Computed values

Crystal & Space group & Case & Method & Remark & Result \\
\hline
La2Ir5PtCd & Cm, no. 8 & at 10 GPa & vdW-DF-cx & - & density of states within about 0.2 eV of the Fermi energy 0.887 states/eV per atom \\
CrRuIrGa & R3m & -1% uniaxial strain along [1-100] & HSE & doubtful: the result may have an error that comes from the set-up or the analysis & largest atomic spin magnetic moment 2.642 Bohr magnetons \\